Computed values

Q: What does DFT (r2SCAN) give for an ordered alloy with Y on 1 of 8 Al sites in AlN (P63mc) (wurtzite structure, neutral Al7YN8 cell of symmetry P3m1, in shear on (10-10) along [-12-10], other stresses relaxed)?
A: The true shear stress (at 21% shear strain) is 13.1 GPa, the true shear stress (at 24.5% shear strain) is 13.8 GPa and the true shear stress (at 28% shear strain) is 13.4 GPa.

Q: What does rev-vdW-DF2 give for solid Ga(C7H9N)Cl3 (C7H9N has SMILES Cc1cncc(C)c1) (molecular crystal, space group P-1, 2 formula units per primitive cell) (remark: this method missed its lab check on differences between like compounds)?
A: The change in zero-point energy on sublimation is -4.0 kJ/mol.

Task: estimate the DFT (r2SCAN) result for near-interface O vacancy in Al₂O₃/GaN(0001) (1.1 Å into the amorphous Al2O3 from interface 2, the N face, (000-1), of GaN against Al2O3, at a site bonded to 3 Al) (remark: one site in one model; the defect moves or rebonds away from this site; the same calculation in HSE06 missed its lab check).
Answer: effective correlation energy U (charge 0) 2.31 eV

Q: What does RPBE on rescaled r²SCAN geometries give for one nitrogen atom introduced into the amorphous TaN structure (mean over cells, without zero-point energy) (remark: not checked against measurements; exchange with the host's own atoms wasn't searched, and may be easier; for H in metallic glasses such barriers are mostly above the measured ones; a learned potential made the glass)?
A: The activation energy of permeation (per atom, from N2 gas) is 1.63 eV.

Task: estimate the HSE06 ΔSCF on r²SCAN+rVV10 geometries result for a Cl atom (bonded to Mo; accepting an H bond from O) of intact adsorbed MoOCl4 on a-HfO₂ (6.7 OH/nm²) (coverage 0.84 per nm²) (remark: its lab check passed, but had no case like this; one small patch, and a learned potential made the glass; at best metastable, as a reacted form is lower; a bond of the surface opens).
Answer: core-level Cl 2p3/2 binding energy (from the vacuum level of the adsorbate-free surface, calibrated to one measured line) 202.73 eV

Task: estimate the r²SCAN+rVV10 result for the reaction N-H* + Hf(NO3)4 → N-Hf(NO3)3* + HNO3 on β-Si3N4(0001) with 6.0 OH and 6.0 NH per nm² (1.50 nm² cell) (remark: this method missed its lab check on barriers; other bonds change too; the slab has a lower form).
Answer: transition-state energy (relative to the separated reactants) 0.48 eV

Task: estimate the HSE06 on r²SCAN geometries result for an O atom (of a hydroxyl; neighbours Zn at 1.96 Å (which has 4 O), In at 2.22 Å (5 O); H at 0.963 Å; 0.96 Å from the defect) at interstitial H (charge -1; as a hydroxyl; nearest metals Zn at 2.4 Å, In at 2.7 Å, Ga at 3.0 Å, Zn at 3.4 Å and Zn at 4.0 Å) in low-density a-InGaZnO₄ model with ρ = 4.75 g·cm⁻³ (remark: such values missed their lab check; a learned potential made the glass; metals trap two of the electrons, and in HSE06 such forms are almost never as stable as charge +1; includes a lasting rearrangement of the glass).
Answer: quadrupole coupling C_Q of ¹⁷O -7.32 MHz and field-gradient asymmetry η 0.50

Q: What does r²SCAN-D4/SMD//B3LYP-D4 give for SiGe cluster model GeH(SiH₃)(OH)-H undergoing Ge-H oxidation by H₂O₂ in water (3 further explicit waters, etchant at 1 mol/L, one-step oxidation) (remark: this method missed its lab check; B3LYP-D4 and ωB97M-V disagree, so the saddle may be misplaced; ωB97M-V's barriers for Ge and SiGe are far above those from measured etch rates)?
A: The Gibbs energy barrier at 25 °C (largest rise from the reactants or any minimum reached first) is 82.9 kJ/mol and the log10 of the Eyring rate per bond in s⁻¹ (25 °C, 1 mol/L of etchant) is -1.7.